With PET-OMAD-S (machine-learned potential), we obtain for the Mo5W2(001) surface in C2/m (5.2 Å thick film) a γ_surf of 3.39 J m-2.
With EAM (force field), we obtain for the (100) surface of W2Mo in C2/m (4.8 Å film) a γ_surf of 2.68 J m-2.
Calculations on the Sc2InN3(010) surface in Immm (9.1 Å thick film) with PET-MAD-S 1.6 (machine-learned potential) yield a γ_surf of 1.21 J m-2.
With SevenNet-l3i5 (machine-learned potential), we obtain for the NiPdSi2(100) surface in Pmn21 (10.2 Å thick film) a γ_surf of 1.43 J m-2.
Calculations on the (11-20) surface of HfMoN2 in P-6m2 (4.4 Å film) with DFT-PBEsol yield a γ_surf of 2.59 J m-2.
With PET-OMat-S (machine-learned potential), we obtain for the CrTiP(10-10) surface in P-62m (5.5 Å thick film) a γ_surf of 2.35 J m-2.
With DFT-PBEsol, we obtain for the VTiGe2(100) surface in Imm2 (4.8 Å thick film) a γ_surf of 1.79 J m-2.
Calculations on the rock-salt hafnium nitride(001) surface in Fm-3m (9.1 Å thick film) with DFT-PBEsol (remark: doubtful: it includes the strain energy of another functional's geometry) yield a γ_surf of 1.93 J m-2.
With DFT-PBEsol, we obtain for the ordered Hg0.5Zn0.5Se(11-20) surface in R3m (8.3 Å thick film) a γ_surf of 0.23 J m-2.
Calculations on the ordered Cd0.5Hg0.5S0.75Se0.25(11-20) surface in P3m1 (4.3 Å thick film) with DFT-PBE yield a γ_surf of 0.16 J m-2.
With DFT-PBE, we obtain for the LaLi3CSe(11-20) surface in P3m1 (10.1 Å thick film) a γ_surf of 0.60 J m-2.
Calculations on the (100) surface of PdAg3 in I4/mmm (8.2 Å film) with EAM (force field) yield a γ_surf of 1.10 J m-2.